DFT results

Sn2SiS2Se4 in P3m1, at 1 GPa / HSE06+D3 / lowest optical phonon at the zone centre (negative if imaginary): 17.14 cm⁻¹
cubic perovskite BaNbO3 / DFT-PBEsol / density of states within about 0.4 eV of the Fermi level: 0.245 states/eV per atom / shear modulus (Hill average): 95.82 GPa / Young's modulus (Hill average): 245.5 GPa / elastic constant C11: 353.2 GPa / elastic constant C12: 104.0 GPa / elastic constant C44: 80.31 GPa
CaCd2O3 in P-3m1 / WC / calculated smallest direct gap: 0.921 eV
AlIn3O6 in R3 / DFT-HSE06 / electron effective mass: 0.25 m_e
Pt4Al3GaGe4 in P-43m / r2SCAN+SOC (remark: doubtful) / density of states within about 0.4 eV of the Fermi level: 0.275 states/eV per atom
AgCuZnSiSe4 in I-4 / LAK (remark: doubtful: it includes the strain energy of another functional's geometry) / formation energy: -0.5 eV/atom
PbGeO4 in I41md / DFT-r2SCAN / electron effective mass: 0.13 m_e
InAl2As2Sb in Pm, on the lattice of GaAl2As2Sb / DFT-HSE06 / calculated band gap: 1.0 eV
Ag2HgGeS4 in I-42m, -1% biaxial strain in the (001) plane / DFT-HSE06 (remark: without LO-TO splitting) / highest zone-center phonon: 387 cm-1
Al4P2AsSb in P3m1 / PET-OMat-S (machine-learned potential) / shear modulus (Hill average): 35.50 GPa / Young's modulus (Hill average): 90.23 GPa / elastic constant C11: 110.5 GPa / elastic constant C12: 42.05 GPa / elastic constant C13: 36.93 GPa / elastic constant C33: 139.7 GPa
AgNCO in P21/m, -3% uniaxial strain along [100] / r2SCAN+D3(BJ)-ATM / energy relative to the unstrained cell: 1.128 meV/atom / uniaxial stress, positive in tension: -0.887 GPa
Nb2MoAlC2 in P63mc / WC / density of states within about 0.4 eV of the Fermi level: 0.410 states/eV per atom
FeAs2 in Pnnm, at 8 GPa / PET-OMAD-S (machine-learned potential) / bulk modulus: 180 GPa
Ta4ZrNb in P2/m / SG4 (remark: doubtful: it includes the strain energy of another functional's geometry) / energy of mixing from Ta2Nb and Ta2Zr in the I4/mmm structure: 27.23 meV/atom
CuIrSiS4 in Imma / DFT-r2SCAN / electron effective mass: 0.43 m_e
BeAg2GeSe4 in I-4 / r2SCAN+rVV10 / hole mass (harmonic mean over directions): 0.341 m_e
ZnBeSe2 in I-42d, +4.5% shear strain between [110] and [001] / DFT-PBEsol / energy relative to the unstrained cell: 6.274 meV/atom / shear stress: 2.302 GPa
half-Heusler LiCdSb / DFT-r2SCAN / volume: 25 Å³/atom
AgHg2InSeS3 in Cm / DFT-r2SCAN / highest zone-centre vibration of the computed cell: 300.9 cm⁻¹ / energy of mixing from AgHg2InS4 and AgHg2InSe4 in the I-42m structure: 1.834 meV/atom
La2Ag2ZnHgGa4 in C222 / DFT-r2SCAN / formation energy: -0.5 eV/atom
Ti2VNi in P4/mmm / vdW-DF-cx / formation energy: -0.2 eV/atom
ZnIn2SiP4 in I-42m / DFT-HSE06 / volume: 22 Å³/atom
HfSTe in P-6m2 / rVV10 / lowest optical phonon at the zone centre (negative if imaginary): 18.53 cm⁻¹
ScIn2AlN4 in Pmm2 / SevenNet-0 (machine-learned potential) / formation energy: -0.6 eV/atom
Ca2RuH6 in Fm-3m, on the lattice of Sr2RuH6 / optB88-vdW / electron effective mass: 0.75 m_e
K2YBiSe4 in P2/m / PET-OMat-S (machine-learned potential) / volume: 31 Å³/atom
NbVWSi6 in Fmm2 / DFT-r2SCAN / resistivity at 300 K: 14 μΩ cm
GaAl3N4 in R3m, +1% biaxial strain in the (0001) plane / CHGNet 0.3.0+D3(BJ) (machine-learned potential) / energy relative to the unstrained cell: 2.637 meV/atom / mean in-plane stress, positive in tension: 3.943 GPa
B2 TiRu in Pm-3m, -1.5% uniaxial strain along [111] / DFT-PBEsol (remark: without LO-TO splitting) / highest zone-center phonon: 240 cm-1
FeNbF6 in Fm-3m, +0.5% biaxial strain in the (001) plane / DFT-PBEsol / lowest optical phonon at the zone centre (negative if imaginary): 44.25 cm⁻¹
Zr8CN in Fm-3m / DFT-HSE06 / density of states within about 0.2 eV of the Fermi level: 0.821 states/eV per atom / shear modulus (Hill average): 72.42 GPa / Young's modulus (Hill average): 184.6 GPa / elastic constant C11: 217.0 GPa / elastic constant C12: 96.28 GPa / elastic constant C44: 81.81 GPa
CsH2I in Pmmn, +2.4% biaxial strain in the (001) plane, other dimensions held / evGW@r2SCAN / calculated band gap: 7.9 eV